DFT results

Pd5PbAs (palladium lead arsenide) (space group P4/mmm, No. 123), cell parameters taken from Pd5PbP
functional: r2SCAN
mean NN distance: 2.571 Å
As-site bond length averaged over the 8 nearest neighbours: 2.475 Å